Simulation summary

| Compound | Space group | System | Theory | Remark | Result |
|---|---|---|---|---|---|
| surface-bound SiF2CH3 on PtSi (011) in the b < a < c axis setting, Si-terminated | - | - | rev-vdW-DF2 | - | net Bader charge on the adsorbate 0.05 e; work function change on adsorption (one adsorbate per 1.58 nm²) 0.06 eV; highest harmonic wavenumber of the adsorbate 3027 cm-1 |
| Cu at the Σ7 (0001) twist boundary in hexagonal close-packed Ru | - | areal solute density 1/1.33 nm⁻² | DFT (r2SCAN) | this method missed its lab check | segregation energy from a substitutional site in bulk Ru (negative if bound) (most stable site) -0.58 eV |
| atomic F adsorbed on Si-terminated C54-TiSi2(111) | - | - | RPBE//rev-vdW-DF2 | the same calculation in rev-vdW-DF2 missed its lab check | adsorption energy (negative if bound) -4.68 eV; formation energy (against HF(g) and H2(g)) -0.99 eV |
| α-PbO2-type TiO2 supercell of 8 formula units with 1 Ti replaced by Be and another 2 by Sb | - | most stable arrangement identified, cell fully relaxed at 0 GPa | HSE06 on r2SCAN+rVV10 geometries | the same calculation in r2SCAN+rVV10 missed its lab check; the rutile cell is partly reconstructed; the α-PbO2-type cell is partly reconstructed; these methods wrongly put other TiO2 phases below rutile; the α-PbO2-type cell's phonons weren't tested | energy relative to the rutile phase 23.6 meV per formula unit |
| AlRh | Pm-3m | unsupported (110) film with a thickness of 0.21 nm, made, 1 ML thick | PBEsol on rescaled r2SCAN geometries | - | largest atomic magnetic moment 0.43 μB; lowest atomic magnetic moment (negative if opposed to the largest) -0.01 μB; net sum of the atomic magnetic moments (per 2-atom cell) 0.42 μB |
| pair of neutral Zn and Tc atoms in vacuum | - | lowest state found, referenced to the free atoms | scalar-relativistic LDA | not checked against measurements | interaction energy (2.2 Å apart) -0.618 eV; interaction energy (2.4 Å apart) -0.949 eV |
| amorphous indium gallium oxide with an atomic In:Ga ratio of 1:2 | - | 13 O atoms (those within 4 Å of the defect) at interstitial H (charge -1; as H on metal; nearest metals Ga at 1.5 Å, Ga at 2.2 Å, Ga at 2.8 Å, Ga at 3.1 Å and Ga at 3.7 Å) | DFT (r2SCAN) | not checked against measurements; a learned potential made the glass; usually not the lowest form at this charge; includes a lasting rearrangement of the glass; without the cell's charged background, about 0.2 eV higher per unit of positive charge | mean initial-state O 1s binding-energy shift (relative to the same atoms without the defect) -0.19 eV |
| antipolar Pbca Hf0.5Zr0.5O2 (211) slab in vacuum (4 cation layers) | - | indexing cell: 10.0 × 5.2 × 5.1 Å, cation order: alternating Hf/Zr planes, adsorbates: none | r2SCAN+rVV10 | not checked against measurements; the k-mesh can miss a band edge | ionisation energy (face with the higher vacuum level) 7.08 eV; ionisation energy (face with the lower vacuum level) 7.05 eV; electron affinity (face with the higher vacuum level) 2.98 eV; electron affinity (face with the lower vacuum level) 2.95 eV; calculated band gap (counting any surface states) 4.10 eV |
| F on O's site in amorphous Ga-Zn oxide (Ga:Zn = 1:5) | - | at an O site originally bonded to Ga at 1.82 Å, Zn at 1.96 Å, Zn at 2.02 Å, Zn at 2.38 Å, Fermi level at the conduction band minimum, against ½F2 and ½O2 | hybrid DFT (HSE06) | a learned potential made the glass; not checked against measurements; one site in one model | formation energy (charge +1) -0.41 eV; formation energy (charge -1) 0.08 eV |
| monoclinic HfO2 | - | P_Hf defect, q = +1, P displaced from the lattice site after relaxation | DFT (r2SCAN) | - | displacement of P from the lattice site 0.66 Å |
| amorphous-phase Ga2O3 | - | O atom (neighbours Ga at 1.84 Å (which has 4 O), Ga at 1.85 Å (4 O), Ga at 1.88 Å (4 O); 3.72 Å from the defect) at an O vacancy holding one H (charge +1; as H on metal; the missing O was bonded to 3 Ga; nearest metals Ga at 1.7 Å, Ga at 1.9 Å, Ga at 2.1 Å, Ga at 3.3 Å and Ga at 3.4 Å) | LAK on r2SCAN geometries | such values missed their lab check; a learned potential made the glass | quadrupole coupling C_Q of ¹⁷O 6.01 MHz; field-gradient asymmetry η 0.26 |
| gas-phase reaction SiH2(NMe2)2 → Si(NMe2)2 + H2 | - | - | CCSD(T)//PBE0-D3(BJ) | - | reaction enthalpy at 298 K 132.0 kJ/mol |